DFT results

| Formula | System | Method | Remark | Result |
|---|---|---|---|---|
| otherwise H-terminated Si(001)-2×1 | band of the umbrella of SiH3 bonded to Si (one mode per cell) at the reacting site after the step Si2H6(g) → Si2H5* + H* (at the two atoms of one dimer (bare Si and bare Ge)), simulation cell of 2.4 nm² | PBEsol | not checked against measurements; the product may have lower forms; rough, from few k-points | per-cell infrared absorption intensity summed over x and y in the surface plane 320 km/mol |
| amorphous SiO2 slab bearing 4.1 OH per square nanometer of surface | band of the bend of OH bonded to Si (mixed with the Si-O stretch of OH bonded to Si; 3 modes per cell) at the reacting site after the step O-H* + O-HfCl3* → (O)2HfCl2* + HCl (earlier: HfCl4 binds at O-H and loses Cl as HCl), simulation cell of 1.5 nm² | PBEsol | not checked against measurements; one small patch, and a learned potential made the glass; the product may have lower forms; less sure, as it couples to atoms that were held | integrated IR absorption intensity per cell, polarised along the surface normal 82 km/mol |